Crystal & Space group & System & Functional & Remark & Result \\
\hline
InGaTe2 & - & sheet, two layers, turned 180°, Te over In & HSEsol & doubtful & electron affinity 4.05 eV \\
Ga$_2$SeS & - & sheet, bilayer, 180° twist, S on top of Se & HSE06@PBE & - & calculated minimum direct band gap 2.733 eV \\
zinc-blende SiGe & - & 1/1 SL & SevenNet-0 (machine-learned potential) & - & isotropic shear modulus μ (Hill approximation) 31.46 GPa; Hill-averaged Young's modulus 83.07 GPa \\
Cd4Zn2Se3S3 & Pc & 2 + 2 superlattice & PBEsol & - & mass density 5.171 g/cc; average nearest-neighbor distance ⟨d$_{NN}$⟩ 2.456 Å; a 10.11 Å; lattice parameter b 8.194 Å; unit cell dimension c 7.079 Å; lattice parameter β (conventional cell) 90.04 degrees \\